Calculated properties

compound  symmetry  case  functional  remark  result
ordered LaIr2As0.5P1.5  P-4m2  -  MS0  -  DOS within ~0.4 eV of EF 0.456 states/eV per atom
Zr3NiCu2Al3  P31m  -  r²SCAN  -  DOS within ~0.4 eV of EF 0.520 states/eV per atom
HfZrSbAs  P-3m1  P substituting for As (next to 6 Zr), 1 in 8  r²SCAN+SOC  -  DOS within ~0.4 eV of EF 0.286 states/eV per atom
TaW4Ge2Si8  I4/mmm  aluminum incorporated on the silicon sublattice (site 2 of 4), 12.5% Al doping  HSE06  -  DOS within ~0.4 eV of EF 0.190 states/eV per atom
La2RhPtP2  P3m1  -  LDA  -  DOS within ~0.4 eV of EF 0.483 states/eV per atom
L10 NiPt  P4/mmm  copper incorporated on the nickel sublattice, substitution level 1/16  r²SCAN  -  DOS within ~0.4 eV of EF 1.019 states/eV per atom; spin polarization ratio near the Fermi energy -57.74 %; total magnetic moment per cell 19.81 μ_B; highest spin magnetic moment among all atomic sites 1.020 μ_B
Be6NiZn  R-3m  Al substituting for Be (next to 10 Be, 1 Ni and 3 Zn), 1 in 24  r²SCAN+rVV10  -  DOS within ~0.4 eV of EF 0.174 states/eV per atom
Sn3TeSe3  P21/m  neutral selenium on the tellurium site, 28-atom simulation cell  HSE06  -  DOS within ~0.4 eV of EF 0.275 states/eV per atom
Ca3Mg8La  R3m  -  v2-sregTM  -  DOS within ~0.4 eV of EF 0.742 states/eV per atom
LaRu2Ga3  P6/mmm  zinc incorporated on the gallium sublattice, substitution level 1/18  r²SCAN  -  DOS within ~0.4 eV of EF 0.755 states/eV per atom
VGaO3  P63/mmc  -  PBEsol  -  DOS within ~0.4 eV of EF 0.603 states/eV per atom; spin polarization ratio near the Fermi energy 99.73 %; highest spin magnetic moment among all atomic sites 1.678 μ_B
CoPd3Si4  Pm  -  PBEsol  -  DOS within ~0.4 eV of EF 0.276 states/eV per atom
Hf4CuAg3Ge8  I-42m  -  r²SCAN  -  DOS within ~0.4 eV of EF 0.357 states/eV per atom; enthalpy of mixing ΔH_mix from the P4/nmm end members HfCuGe2 and HfAgGe2 15.29 meV atom⁻¹
CaIn2Bi  P4/mmm  neutral calcium-site vacancy, 32-atom simulation cell  r²SCAN  doubtful  DOS within ~0.4 eV of EF 0.440 states/eV per atom
Cu4MnSe4  I-42m  neutral copper self-interstitial, 36-atom simulation cell  r²SCAN+rVV10  -  DOS within ~0.4 eV of EF 0.450 states/eV per atom; spin polarization ratio near the Fermi energy 43.92 %; total magnetic moment per cell 13.69 μ_B; highest spin magnetic moment among all atomic sites 3.913 μ_B
YRh2Zn3  P6/mmm  -  HSEsol  -  DOS within ~0.4 eV of EF 0.400 states/eV per atom
BaZnIn3  I4mm  Mg substituting for Zn, 1 in 5  r²SCAN  -  DOS within ~0.4 eV of EF 0.353 states/eV per atom
Zr4O  R-3  -  vdW-DF2  -  DOS within ~0.4 eV of EF 0.783 states/eV per atom
Sc8Ge3BiTe4  R-3m  -  HSE06  -  DOS within ~0.4 eV of EF 0.196 states/eV per atom
IrSn2  Fm-3m  palladium incorporated on the tin sublattice, substitution level 1/16  GAM  -  DOS within ~0.4 eV of EF 0.499 states/eV per atom
BaSrPdAl  R3m  neutral aluminum on the palladium site, 28-atom simulation cell  optB88-vdW  -  DOS within ~0.4 eV of EF 0.902 states/eV per atom
La3Ga3Al8  Immm  -  PBEsol  -  DOS within ~0.4 eV of EF 0.359 states/eV per atom
NbNiB2  Pnma  -  HSE12  -  DOS within ~0.4 eV of EF 0.233 states/eV per atom
Ti2Co3Si  P63/mmc  -  HISS  -  DOS within ~0.4 eV of EF 0.523 states/eV per atom